Simulation summary

crystal  space group  functional  heat of formation [eV per atom]
Cs2In2(Te4O10)(TeO3)2  P-1  r²SCAN  -1.4
In3ZnY4  No. 123  r²SCAN  -0.6
Ga2BaTe2Se2  No. 66  r²SCAN+rVV10  -1.1
MgAu8  I4/mmm  r²SCAN  -0.2
Ga3Ru4B2  No. 123  r²SCAN  -0.3
CeCuAsH  P-3m1  r²SCAN  -0.9
PdNdSb2  No. 129  r²SCAN  -0.9
Ca4PdIn  C2/c  r²SCAN  -0.5
Nb3RbO8  No. 59  r²SCAN  -2.8
Ga5Zn4Ag  No. 12  r²SCAN  0.1
C5H4O3  No. 19  r²SCAN+rVV10  -0.5
VNi12Si3  P4/mmm  r²SCAN  -0.4